First-principles data

With r²SCAN, we obtain for Ba2InTaO6 (barium indium tantalate) in P4/mmm (remark: doubtful) a mean electron mass of 0.48 m_e.

With GGA-PBE, we obtain for NaBaZrBiO6 in F-43m (-1.2% biaxial strain in the (001) plane) (remark: doubtful) a mean electron mass of 0.34 m_e.

Calculations on Al2BiScO6 in P-3m1 with GGA-PBE yield a mean electron mass of 0.45 m_e.

With GGA-PBEsol, we obtain for AgSc2KS4 in P2/m (lattice fixed to that of KSc2AgSe4) a mean electron mass of 0.55 m_e.

Calculations on Ti2ZrPb3O9 in Pm (sheared by +4.5% between the [100] and [010] axes) with r²SCAN (remark: doubtful) yield a mean electron mass of 0.98 m_e.

With GGA-PBE, we obtain for HfTeO4 in Cmmm (remark: doubtful) a mean electron mass of 0.45 m_e.

With r2SCAN+D3(BJ), we obtain for Ga2SeS in P63mc (-1.5% (0001) biaxial strain) a mean electron mass of 0.50 m_e.

Calculations on Mg2BaP2 in P-3m1 with optB88-vdW (remark: doubtful: the cell isn't fully relaxed) yield a mean electron mass of 0.40 m_e.

Calculations on willemite-II trisilicon tetranitride with GGA-PBEsol (remark: doubtful: the k-points may have missed a band edge, or a crossing of bands) yield a mean electron mass of 0.77 m_e. When Si3N4 (amorphous) is measured, the electron mass is 0.5 m_e (film, approximate value).

With GGA-PBE, we obtain for TaYBr2Cl6 in P1 a mean electron mass of 2.17 m_e.

With GGA-PBEsol, we obtain for Ge2STe in Cm (under uniaxial strain of +2.4% in the [100] direction, other dimensions fixed) a mean electron mass of 0.14 m_e.

With LDA, we obtain for Al3GaZn2O8 in Cm (+2.4% (100) biaxial strain) a mean electron mass of 0.29 m_e.

Calculations on Zn2Ge2AsP3 in C2 (external pressure of 3 GPa) with SCAN yield a mean electron mass of 0.37 m_e.

With r²SCAN, we obtain for a sheet of ZrMo2O8 (+1% biaxial strain in its plane) a mean electron mass of 0.66 m_e.

Calculations on SiO2 (silicon dioxide) in C2 with GGA-PBEsol yield a mean electron mass of 0.59 m_e. Experimentally, SiO2 (amorphous) has an electron mass of 0.5 m_e (film, tunnelling effective mass, thermally grown thin oxide, Fowler-Nordheim tunnelling).

With GGA-PBE, we obtain for ZnBa2O3 in C2/c a mean electron mass of 0.35 m_e.

With LDA, we obtain for Hf2SnZrSi2O12 in C2 (uniaxially strained by -1% along [010]) a mean electron mass of 0.89 m_e.

Calculations on Ta2NbVO10 in Pm with r²SCAN (remark: doubtful) yield a mean electron mass of 1.97 m_e.

With LDA (VWN), we obtain for Be2AsI in P3m1 a mean electron mass of 0.40 m_e.

Calculations on NaTlH2O2 in Pm with mBJ yield a mean electron mass of 0.75 m_e.

Calculations on AgInMo2O8 (silver indium molybdate) in I-4 (external pressure of 15 GPa) with GGA-PBE (remark: doubtful) yield a mean electron mass of 0.94 m_e.

Calculations on Mg6CdZnSe8 in Cmmm (-0.5% biaxial strain in the (100) plane) with LDA (remark: doubtful: the gap is so narrow that the bands may be inverted) yield a mean electron mass of 0.24 m_e.

With GGA-PBEsol, we obtain for Al2InN3 in Cc (ε_biax = +1.5% in the (010) plane, all other strains zero) a mean electron mass of 0.22 m_e.

With SCAN, we obtain for a nanosheet of Bi2S3 (bismuth trisulfide) (biaxial in-plane strain ε = +2%) a mean electron mass of 0.21 m_e.

With PBE+D3(BJ), we obtain for AlGa3O6 in Cm (-1% biaxial strain in the (010) plane) a mean electron mass of 0.28 m_e.

With GGA-PBEsol, we obtain for CuPb2TeO6 in I4/m (remark: doubtful: the gap is so narrow that the bands may be inverted) a mean electron mass of 1.80 m_e.

With AM05, we obtain for Al2GaInP4 in P-4m2 (remark: doubtful) a mean electron mass of 0.31 m_e.

With GGA-PBEsol, we obtain for Rb2S3 (dirubidium trisulfide) in Cmc21 a mean electron mass of 0.60 m_e.

Calculations on PbCaZr2O6 in P4/mmm with GGA-PBEsol (remark: doubtful) yield a mean electron mass of 0.69 m_e.

Calculations on Mo2SSe3 in P3m1 (uniaxially strained by +3.6% along [0001]) with LDA yield a mean electron mass of 0.70 m_e.

With GGA-PBEsol, we obtain for wurtzite-derived zinc silicon nitride a mean electron mass of 0.33 m_e.

Calculations on SnGeO4 in Pmn21 (under uniaxial strain of +4.5% in the [100] direction, other dimensions fixed) with GGA-PBEsol yield a mean electron mass of 0.14 m_e.